First-principles data

SnGe5SeTe5 [Cm, No. 8]; PBEsol0; calculated bandgap 1.2 eV
NbNiNO [P4/nmm, No. 129]; RPA@r2SCAN; ΔHf -0.8 eV/atom
NiAgSn2 [P2_1/m, No. 11]; DFT (LDA); N(E) within ~0.2 eV of EF 0.377 states/eV per atom
CdCuZn2Se4 [I-42m]; DFT-r2SCAN; N(E) within ~0.2 eV of EF 0.601 states/eV per atom
CaAl2S4 [I422, No. 97], -1.6% strain applied along the [100] axis; DFT-HSE06 (remark: doubtful); harmonic average of the effective mass of holes over crystal directions 1.023 m_e
Ba2CoCrO5 [Ima2]; PBE+U; total magnetic moment per atom 0.0 μB/atom
AuO [P21/c]; DFT-r2SCAN; mean distance between the Au site and its first-shell neighbors 2.023 angstrom
CsZnInCl6 [P312, No. 149]; SevenNet-0 (machine-learned potential); bulk elastic modulus 17 GPa
AgInSe2 [Amm2, No. 38]; DFT-HSE06; calculated bandgap 0.0 eV; vs expt.: AgInSe2 (chalcopyrite, I-42d): band gap 1.2 eV (direct)
PdNiIn2Bi [P3m1, No. 156]; DFT-PBEsol; volume 20 Å3/atom
HfZrB [C2/m]; DFT-r2SCAN (remark: doubtful); total-energy difference E − E(ordered P2/m) -1.333 meV atom⁻¹
LiAgAl2Se4 [I-4, No. 82]; DFT-PBEsol; bulk elastic modulus 49 GPa
InGaSe3 [R3m, No. 160]; r2SCAN+D3(BJ); calculated bandgap 0.0 eV
PdTl2F6 [P-3m1]; DFT-r2SCAN; harmonic average of the effective mass of holes over crystal directions 1.527 m_e; arithmetic mean of the Voigt and Reuss shear moduli 12.67 GPa; Hill-averaged Young's modulus 33.90 GPa; elastic tensor component C11 57.88 GPa; elastic tensor component C12 31.68 GPa
PbGeSO6 [P312, No. 149]; DFT-PBEsol; θD from the mean sound velocity 452.4 K
AgCdGaTe2Se [Cc, No. 9]; PBEsol0; calculated bandgap 1.5 eV